r2SCAN+rVV10 gives GeSi₇C₂ in P1 a theoretical electronic band gap of 0.00 eV.
GGA-PBEsol gives V2Ti2O7 in C2/m a softest optical mode frequency at q = 0 (negative if unstable) of 80.94 cm^-1.
PET-OMat-S (machine-learned potential) predicts that Zr4FeCu3 in P4/mmm has a C44 of 35.34 GPa, a Voigt-Reuss-Hill Poisson ratio ν_VRH of 0.381, a longitudinal acoustic velocity (polycrystalline average) of 4.581 km s⁻¹, a polycrystalline transverse sound velocity of 2.009 km s⁻¹ and a θ_D from the mean sound velocity of 262.2 K.
TM gives CuAg₈ in P1̄ (remark: doubtful: it includes the strain energy of another functional's geometry) an E_f of 0.05 eV per atom.
HSE predicts that Ni₆Fe₆Co₃Mn in I4mm (remark: doubtful: it includes the strain energy of another functional's geometry) has a ΔE_mix vs. P4mm Mn₂Fe₃Ni₃ and P4mm Co₂Fe₃Ni₃ of 28.49 meV atom⁻¹.
HSE predicts that SnMg₄SiO₈ in C2/m has a theoretical maximum bandgap in the neighbourhood of the Fermi energy of 5.003 eV and a theoretical HOMO-LUMO energy gap ΔE_HL of 5.003 eV.
SevenNet-l3i5 (machine-learned potential) predicts that Ir4Co in I4/m has a softest optical mode frequency at q = 0 (negative if unstable) of 98.53 cm^-1.
r2SCAN+D3(BJ) predicts that Nb substituting for Hf in HfZr2S6 in R-3 (1 in 4) (remark: doubtful) has an energy of substitution of 2.48 eV.
HSE predicts that a neutral S antisite on the Se site (site 1 of 7) in Zn₈SSe₇ in R3m (48-atom supercell) has an average nearest-neighbor outward relaxation at the defect site of -0.087 Å and a maximum host-atom displacement of 0.094 Å.
GGA-PBEsol predicts that a neutral Fe-site vacancy in Fe₄ScSi₂ in P4₂/mnm (pure-element reservoirs, 28-atom supercell) has a formation energy E_f of 2.12 eV.
SG4 predicts that the (11-20) surface of KScO2 in P63/mmc (6.4 Å film) has a theoretical E_g (direct) of 2.524 eV.
HISS predicts that Ag-site Au in Ag₂SiTe₃ in Cm (1 of 12 replaced) has a theoretical maximum bandgap in the neighbourhood of the Fermi energy of 1.597 eV and a theoretical HOMO-LUMO energy gap ΔE_HL of 1.597 eV.